First-principles data

| compound | symmetry | system | theory | remark | result |
|---|---|---|---|---|---|
| LiCa4B3N6 | #229 | V_B^{×} center, 28-atom supercell, referenced to the pure elements | DFT-PBEsol | - | formation enthalpy 4.55 eV |
| ScInZnSe3(1 1 0) | #63 | 3.7 Å slab | hybrid DFT (HSE06) | - | mean NN distance 2.493 Å; film thickness measured between the outermost atomic centers 2.518 Å; shortest interatomic distance 2.322 Å |
| Ca2Pd3AuAl4 | P-4m2 | Zr substituting for Ca, 1 in 8 | DFT (r2SCAN) | - | electronic density of states near the Fermi level (within about 0.4 eV) 0.497 states/eV per atom |
| MgY2Zn4 | C2/m | - | DFT (r2SCAN) | - | theoretical energy band gap 0.00 eV |
| chalcopyrite copper indium ditelluride | - | Hf_In center, 1-in-8 replacement | PET-OMat-S (machine-learned potential) | - | substitution energy 0.17 eV |
| TiRh2Si | I4/mmm | - | DFT (r2SCAN) | - | formation energy -0.95 eV atom⁻¹ |
| Sc3Zr3FeBi2 | P-62m | - | HSE12s+SOC | doubtful: the cells may differ in a second way, such as a distortion that only some of them made, so their differences needn't come from the stated change | electronic density of states near the Fermi level (within about 0.4 eV) 0.771 states/eV per atom |
| Ba5Sr4 | #139 | Sr_Ba^{×} center (next to 4 Ba and 4 Sr), 27-atom host supercell | hybrid DFT (HSE06) | - | electronic density of states near the Fermi level (within about 0.4 eV) 1.247 states/eV per atom |
| CsClF6(11-20) | #166 | 5.7 Å slab | DFT (r2SCAN) | - | surface energy per unit area 0.11 J m⁻² |
| 1T-titanium(IV) sulfide | - | Re_Ti center, 1-in-9 replacement | rVV10 | - | substitution energy 3.47 eV |
| Au5AgSb | #123 | Cd_Sb center, 1-in-4 replacement | DFT (r2SCAN) | - | electronic density of states near the Fermi level (within about 0.4 eV) 0.334 states/eV per atom |
| nickel(II) orthosilicate spinel | - | Cr_Si center, 1-in-4 replacement | DD-RSH-CAM | - | theoretical width of the largest electronic gap close to E_F 4.261 eV; theoretical gap between the highest occupied and lowest unoccupied levels 4.261 eV; total magnetization of the cell 18 Bohr magnetons; highest spin magnetic moment among all atomic sites 1.868 Bohr magnetons |